First-principles data

LaBiTa2O8 in No. 5, wavelength: 1064 by at 1064 nm, r2SCAN carried to HSE06's gap by Miller's rule => maximum phase-matched d_eff at 1064 nm 2.51 pm/V, NLO FOM d²/n³ (phase-matched, 1064 nm) 0.617 pm²/V², d_powder(1064 nm) 2.20 pm/V, maximum SHG coefficient d for parallel pump and harmonic polarizations at 1064 nm 3.66 pm/V